Simulation summary

[DFT-r2SCAN] Cr6WV2 (space group R-3): plasma frequency = 3.78 eV, rms Fermi velocity = 3.06 ×10⁵ m/s, resistivity times mean free path = 12.4 ×10⁻¹⁶ Ω m², lowest plasma frequency = 3.45 eV, highest plasma frequency = 3.93 eV, resistivity times mean free path along best axis = 11.7 ×10⁻¹⁶ Ω m²